DFT results

GGA-PBEsol predicts that a neutral Al vacancy in AlCu in R-3m (32-atom cell) has a DOS within ~0.4 eV of EF of 0.358 states/eV per atom. WC predicts that P substituting for Si (next to 1 Si and 3 Sn) in SiSn in P3m1 (1 in 12) has a DOS within ~0.4 eV of EF of 0.236 states/eV per atom. GGA-PBEsol gives tin replacing hafnium (Sn_{Hf}) in CHf2N in R-3m (12.5% Sn) a DOS within ~0.4 eV of EF of 0.278 states/eV per atom. GGA-PBE predicts that neutral sulfur on the molybdenum site (S_{Mo}) in MoNbS2Se2 in P3m1 (24-atom cell) (remark: doubtful) has a DOS within ~0.4 eV of EF of 0.553 states/eV per atom. GGA-PBE gives MoS4V in P-6m2 a DOS within ~0.4 eV of EF of 0.298 states/eV per atom, a spin polarization near the Fermi level of -18.59 % and a maximum atom-resolved spin moment of 0.640 μ_B. rev-vdW-DF2 gives NiSe5Ta2 in Cmcm a DOS within ~0.4 eV of EF of 0.264 states/eV per atom. optB88-vdW gives In2GaTe2Se in P3m1 a DOS within ~0.4 eV of EF of 0.414 states/eV per atom. GGA-PBEsol gives the (11-20) surface of CoSe in P6_3/mmc (7.1 Å film) a DOS within ~0.4 eV of EF of 0.769 states/eV per atom. GGA-PBE predicts that bismuth replacing niobium (Bi_{Nb}) (site 2 of 2) in N4Nb3Ta in Imm2 (16.7% Bi) (remark: doubtful: the average over energy may be far from the value at the Fermi level itself, and can even change the other way) has a DOS within ~0.4 eV of EF of 0.251 states/eV per atom. PBE+D3(BJ) predicts that MoNb3S8 in R3m (remark: doubtful) has a DOS within ~0.4 eV of EF of 0.566 states/eV per atom. GGA-PBEsol predicts that molybdenum replacing hafnium (Mo_{Hf}) in HfN2Zr in P-3m1 (1 in 8) has a DOS within ~0.4 eV of EF of 0.295 states/eV per atom. revTPSS gives Al substituting for Ga in A15 Nb3Ga in Pm-3n (25% Al) a DOS within ~0.4 eV of EF of 1.253 states/eV per atom. r2SCAN+D3(BJ) predicts that a neutral Te vacancy (next to 3 Ti) in TiSnS2Te2 in P3m1 (24-atom cell) has a DOS within ~0.4 eV of EF of 0.551 states/eV per atom. r2SCAN+D3(BJ)+SOC gives arsenic replacing sulfur (As_{S}) (site 4 of 6) in MoPdS6Ti in Cm (1 in 18) a DOS within ~0.4 eV of EF of 0.242 states/eV per atom. GGA-PBE predicts that phosphorus replacing carbon (P_{C}) (site 2 of 4) in C4NbSi3 in P3m1 (1 in 16) has a DOS within ~0.4 eV of EF of 0.214 states/eV per atom. PBE+D3(BJ) gives vulcanite CuTe in Pmmn a DOS within ~0.4 eV of EF of 0.362 states/eV per atom. DFT-LDA gives a neutral molybdenum-site vacancy (v_{Mo}) in MoS2Se2V in P3m1 (24-atom cell) a DOS within ~0.4 eV of EF of 0.678 states/eV per atom, a spin polarization near the Fermi level of -2.59 %, a net μ_spin per cell of 1.319 μ_B and a maximum atom-resolved spin moment of 0.310 μ_B. GGA-PBE predicts that lead replacing magnesium (Pb_{Mg}) (4-fold site) in AuMg2Sn2Zn in R3m (1 in 8) has a DOS within ~0.4 eV of EF of 0.287 states/eV per atom. LAK gives tantalum replacing niobium (Ta_{Nb}) in anti-NiAs-type NNb (1 in 18) a DOS within ~0.4 eV of EF of 0.168 states/eV per atom. rSCAN predicts that Co6Si6Ti in P6/mmm has a DOS within ~0.4 eV of EF of 0.536 states/eV per atom. r²SCAN predicts that GeIrPd in P4/nmm (remark: doubtful: the average over energy may be far from the value at the Fermi level itself, and can even change the other way) has a DOS within ~0.4 eV of EF of 0.642 states/eV per atom. r²SCAN gives As2FeKMn in Cmme a DOS within ~0.4 eV of EF of 0.554 states/eV per atom, a spin polarization near the Fermi level of 3.03 % and a maximum atom-resolved spin moment of 2.640 μ_B. WC predicts that tin replacing indium (Sn_{In}) in Hf3InN4 in Pm-3m (1 in 4) has a DOS within ~0.4 eV of EF of 0.283 states/eV per atom. rVV10 predicts that sulfur replacing nitrogen (S_{N}) (next to 3 In and 3 Ti) in InN3Ti2 in P-3m1 (1 in 12) has a DOS within ~0.4 eV of EF of 0.294 states/eV per atom. r2SCAN+D3(BJ)-ATM gives a neutral copper-site vacancy (V_{Cu}) in NiAs-type CuSn (32-atom cell) a DOS within ~0.4 eV of EF of 0.292 states/eV per atom. r2SCAN+rVV10 gives NbWTe4 in P-6m2 (remark: doubtful) a DOS within ~0.4 eV of EF of 0.441 states/eV per atom. PBE+D2 gives neutral interstitial hydrogen (H_{i}) in B3Ru2 in P6_3/mmc (40-atom cell) a DOS within ~0.4 eV of EF of 0.225 states/eV per atom. GGA-PBEsol gives neutral sodium on the titanium site (Na_{Ti}) in Na2OSb2Ti2 in I4/mmm (35-atom cell) a DOS within ~0.4 eV of EF of 0.407 states/eV per atom. RPBE gives tantalum replacing tungsten (Ta_{W}) in Al4W in I4/m (1 in 5) a DOS within ~0.4 eV of EF of 0.462 states/eV per atom. GGA-PBEsol gives LiNi2Tl in P6_3/mmc a DOS within ~0.4 eV of EF of 0.721 states/eV per atom. GGA-PBEsol gives vanadium replacing tantalum (site 1 of 3) in C2SiTa in P3m1 (16.7% V) a DOS within ~0.4 eV of EF of 0.320 states/eV per atom. RPBE predicts that titanium replacing niobium (Ti_{Nb}) in NNb2 in P-3m1 (1 in 18) has a DOS within ~0.4 eV of EF of 0.452 states/eV per atom.